LAK on r2SCAN geometries run on amorphous In-Ga oxide (In:Ga = 1:1), O atom (bonded to 3 In and 1 Ga; 3.99 Å from the defect) at an O vacancy (charge 0; the missing O was bonded to 1 In and 2 Ga; nearest metals Ga at 1.7 Å, Ga at 1.7 Å, In at 2.5 Å, In at 2.9 Å and Ga at 3.2 Å) (remark: such values missed their lab check; a learned potential made the glass) finished: quadrupole coupling C_Q of ¹⁷O = -1.53 MHz
DFT-HSE06 run on diamond cubic Si, complex formed by carbon at a substitutional site and a hydrogen interstitial, net spin 0 μB at charge +1 and 1 μB at charge 0 finished: transition level above valence band (+1/0) = 0.23 eV, transition level below conduction band (+1/0) = 0.91 eV
HISS run on single N-for-O substitution in a low-density model of amorphous InGaZnO4 at 5.24 g/cm³, at an O site originally bonded to Ga at 1.83 Å, Zn at 1.98 Å, In at 2.05 Å (remark: a learned potential made the glass; not checked against measurements, and a related check on crystals missed; a single hole may be bound too weakly; one site in one model) finished: transition level below conduction band (+1/0) = 2.62 eV, transition level below conduction band (0/-1) = 1.14 eV, transition level above valence band (+1/0) = 0.73 eV, transition level above valence band (0/-1) = 2.22 eV
r2SCAN+rVV10 run on freestanding Hf0.5Zr0.5O2 membrane with (001) faces and 6 cation layers, derived from the tetragonal P42/nmc polymorph, indexed on a 3.6 × 3.6 × 5.2 Å cell, Hf and Zr in alternate planes, with 1 × (O added as a peroxide) on each face per 26 Å² cell (remark: not checked against measurements; rough) finished: energy of a triplet state above the singlet = 3.9 eV